{"formula": "one F atom replacing one O atom in amorphous In-Ga-Zn oxide (In:Ga:Zn atomic ratio 1:3:6)", "case": "Fermi level at the conduction band minimum, against ½F2 and ½O2", "xc": "DD-PBE0", "remark": "a learned potential made the glass; not checked against measurements", "standard deviation of the formation energy over sites, charge state +1 [eV]": 0.27}
{"formula": "zinc-blende ZnSe", "sg": "F-43m", "case": "B on Zn's site, charge +1, no free-carrier scattering, 1e20 defects/cm³", "xc": "r2SCAN + T-matrix and Boltzmann transport", "remark": "this method missed its lab check on dopants that give free carriers", "κ_lat at 300 K with the defects modeled as pure mass disorder [W m⁻¹ K⁻¹]": 16.3}
{"formula": "gaseous tris(N,N'-diisopropylformamidinato)indium (In(iPr-fmd)3)", "case": "In atom (bonded to 6 N), isolated molecule", "xc": "RPBE ΔSCF on r2SCAN+rVV10 geometries", "remark": "its lab check passed, but lacked some of these elements; its calibration, in a metal, may not carry over", "In 3d5/2 binding energy (referenced to the vacuum level, calibrated to one measured line) [eV]": 449.07}
{"formula": "gas-phase reaction Ge2H6 + HF → GeH3F + GeH4", "xc": "PBE0-D3(BJ)", "remark": "not checked against measurements", "reaction enthalpy at 298 K [kJ mol⁻¹]": -12.9, "molar reaction entropy Δ_rS_m at 298 K and 1 bar [J/(mol K)]": -3}
{"formula": "Si3≡Si• dangling bond near the HfSiO₄/Si(001) interface", "case": "0.6 Å into the Si from interface 2, the lower (001) face of Si against HfSiO4", "xc": "r²SCAN", "remark": "one site in one model; shallow levels aren't counted", "stable defect charge at EF − EV = 0, with EV that of Si [e]": 0.00, "q(EF = EC), Si [e]": -1}
{"formula": "OH-terminated α-cristobalite SiO₂(101) with 4.9 single Si-OH groups per nm²", "case": "band of the bend of HfH bonded to five C, N and O (mixed with the torsion of OH bonded to Si; one mode per cell) at the reacting site after the step O-Hf(C5H5)(NMe2)2* → O-HfH(C5H5)(NMe2)* + MeN=CH2 (earlier: HfCp(NMe2)3 binds at O-H and loses NMe2 as HNMe2), 1.6 nm² cell", "xc": "rev-vdW-DF2", "remark": "not checked against measurements; the product may have lower forms", "IR intensity per cell with the field normal to the surface [km/mol]": 39}
{"formula": "gas-phase dissociation AlMe3(PMe3) → AlMe2(PMe3) + CH3", "xc": "B2GP-PLYP-D3(BJ)//ωB97X-D3(BJ)", "remark": "not checked against measurements", "BDE at 0 K [eV]": 3.51}
{"formula": "the aqueous reaction H3PO4 + SiH(OH)2(OSiH3) → P(O)(OH)2(OSiH(OH)2) + SiH3(OH)", "case": "undissociated molecules at 1 mol/L in pure water, no explicit solvent", "xc": "ωB97M-V/SMD//B3LYP-D4", "remark": "checked against only a few measurements", "reaction Gibbs energy ΔrG at 25 °C [kJ mol⁻¹]": 11.7, "electronic energy change of the reaction [kJ mol⁻¹]": 6.5}
{"formula": "cymene adsorbed on Ru(10-11)", "case": "cymene: p-cymene", "xc": "rev-vdW-DF2", "nearest surface Ru distance from adsorbate C [Å]": 2.16, "maximum C-C bond length within the adsorbate [Å]": 1.54}
{"formula": "carbon (C)", "sg": "Fd3̄m, no. 227", "case": "nearest-neighbor Cᵢ–Hᵢ pair, charge +1, Cs symmetry, local vibrational mode: the 3rd highest of 6 found about its light atoms, a bend or wag of H across its bond to C", "xc": "RPBE at r2SCAN's lattice", "mode frequency (harmonic) [cm-1]": 1786}
{"formula": "pristine RuAl(110)", "case": "Co atom (in C2CoNO3; bonded to 2 C and N, and to 2 Al of the surface) of reacted Co(CO)3(NO) (split into C2CoNO3 (on Al and Ru) and CO (on Ru)), coverage 1.00 per nm²", "xc": "r2SCAN ΔSCF on r2SCAN+rVV10 geometries", "remark": "not checked against measurements; other products may be lower; less sure for a transition metal in a compound", "EB(Co 2p3/2) + φ(adsorbate-free surface) − EB(Co 2p3/2 of gaseous Co(CO)₃(NO), site bonded to N and 3 C) [eV]": -4.32, "initial-state part of the Co 2p3/2 shift (relative to Co bonded to N and 3 C in gaseous Co(CO)3(NO), after adding the adsorbate-free surface's work function) [eV]": -1.55, "final-state (screening) part of the Co 2p3/2 shift (relative to Co bonded to N and 3 C in gaseous Co(CO)3(NO), after adding the adsorbate-free surface's work function) [eV]": -2.77}
{"formula": "amorphous Al₂O₃ with 7.2 OH/nm²", "case": "MoO2Cl2 adsorbed on a full inhibitor layer of 1,2-ethanedithiol (bound by ethanedithiol + OH* → C2H5S2* + H2O; 2.7 per nm²), 1.11 nm² cell", "xc": "ωB97M-V//r2SCAN+rVV10", "remark": "not checked against measurements; includes a rearrangement of the surface; one patch of a glass that a learned potential made; the slab has a lower form", "adsorption energy for molecular (undissociated) adsorption, negative if favourable [eV]": -1.11}
{"formula": "substrate-free ZrO₂ film with a thickness of 3 cation layers, cut parallel to the (111) plane of the polar Pca21 crystal", "case": "polar axis c, with 1 × (F⁻ added on the positive face and O replaced by F on the negative face) per 46 Å² cell", "xc": "HSE06 on r2SCAN+rVV10 geometries", "remark": "not checked against measurements; the k-mesh can miss a band edge", "bulk-based EA of the positively polarized surface [eV]": 2.83, "χ (bulk CBM, P⁻ surface) [eV]": 2.46}
{"formula": "one Mn atom on free-standing monolayer 1H-NbS2 with one S vacancy in the upper face", "xc": "RPBE on rev-vdW-DF2 geometries", "remark": "the same calculation in r2SCAN+rVV10 missed its lab check", "binding energy at the most stable site, relative to the free atom (positive = bound) [eV]": 2.96, "transition-state energy relative to the isolated atom, for passage through the sheet [eV]": -0.94, "energy at the most stable site relative to an adatom on the pristine sheet [eV]": 0.43, "energy of the penetration transition state referenced to the adatom on the pristine sheet [eV]": 2.45}
{"formula": "SiBr4 adsorbed on Si-terminated ZrSi2(021) (axes c < a < b)", "xc": "detailed balance with unit sticking on optB88-vdW//rev-vdW-DF2", "remark": "the same calculation in rev-vdW-DF2 missed its lab check on binding energies", "log10(kd/s⁻¹) for desorption at 200 °C": 10.7, "log10(kd/s⁻¹) for desorption at 300 °C": 11.6, "log10(kd/s⁻¹) for desorption at 400 °C": 12.3}
{"formula": "CoSi2", "sg": "Fm-3m", "case": "free-standing 0.31 nm thick (111) film, 3 atomic layers, both faces Si-terminated and cut 0.77 Å above the next Co layer", "xc": "r²SCAN", "remark": "not checked against measurements", "E − E_bulk per atom at 0 K [eV per atom]": 0.788, "effective surface energy γ_eff at 0 K (excess energy per nominal area) [J/m²]": 1.55}
{"formula": "dissociation of adsorbed AlHF into adsorbed AlH and F on the Al/Co-terminated CoAl(110) surface", "xc": "harmonic transition-state theory on RPBE//rev-vdW-DF2", "log10 of the forward rate constant in s⁻¹ at 200 °C": -4.7, "log10 of the forward rate constant in s⁻¹ at 300 °C": -1.7, "log10 of the forward rate constant in s⁻¹ at 400 °C": 0.4, "lg(k_rev/s⁻¹) at 300 °C, site-normalised, unit coverages": 12.1}
{"formula": "surface step SiCl₂CH₃(ads) → SiClCH₃(ads) + Cl(ads) on CsCl-structured RuSi(110) with mixed Ru/Si termination", "xc": "r2SCAN+rVV10//rev-vdW-DF2", "remark": "not checked against measurements", "ΔrE for separately adsorbed species [eV]": 0.57}
{"formula": "Cu at an Ta site in a-Ta₂N", "case": "mean over sites", "xc": "PBEsol on r2SCAN geometries", "remark": "not checked against measurements; a learned potential made the glass", "E_f of the substitutional defect relative to bulk Cu and bulk Ta [eV]": 1.66}
{"formula": "ordered Ge₀.₂₅Si₀.₇₅", "sg": "P4̄m2, no. 115", "case": "Pb_{Ge}, an ordered alloy, with the pure elements as reservoirs", "xc": "HSE06", "remark": "not checked against measurements", "defect formation energy at mid-gap [eV]": 1.32, "thermodynamically stable charge state at EF = E_VBM + Eg/2 [e]": 0.00, "formation energy in the 0 charge state with the Fermi level at the valence band maximum [eV]": 1.32}
{"formula": "Si(100)-2×1:H, with a single H on every dimer atom", "case": "reaction Mo(cht)(CO)3 → Mo(cht)(CO)2* + CO (Mo(cht)(CO)3 = tricarbonyl(cycloheptatriene)molybdenum), 1.18 nm² cell", "xc": "optB88-vdW//r2SCAN+rVV10", "remark": "not checked against measurements", "ΔE, separated reactants → adsorbed products [eV]": 0.38, "ΔE, separated reactants → separated products [eV]": 0.54, "desorption energy E_des of the gas-phase product [eV]": 0.16}
{"formula": "Be-doped InAs (F-43m, 6.6×10²⁰ cm⁻³, 3.7% of In sites substituted)", "case": "periodic array of neutral dopants, at the undoped r2SCAN+rVV10 lattice, no spin-orbit coupling", "xc": "r²SCAN", "remark": "not checked against measurements", "EV − EF (undoped host with the same number of holes in jellium) [eV]": 0.203}
{"formula": "tetragonal (P42/nmc) HfO2 with Y on 12.5% of the cation sites and compensating vacancies on 3.12% of the O sites, with the dopants clustered on neighbouring sites", "case": "stress-free, Hf28Y4O62 cell", "xc": "PBEsol", "remark": "not checked against measurements; the tetragonal cell is distorted, and is tetragonal only on average", "shortest edge length of the pseudo-cubic unit cell [Å]": 5.078, "median of the three pseudocubic lattice parameters [Å]": 5.101, "length of the longest pseudocubic cell edge [Å]": 5.166}
{"formula": "single interstitial Y atom in a-InGaZnO₄", "case": "charge +3, mean over cells", "xc": "HSE06 on r2SCAN geometries", "remark": "not checked against measurements; a learned potential made the glass", "Em (10 Å, from lowest-energy site) [eV]": 3.48}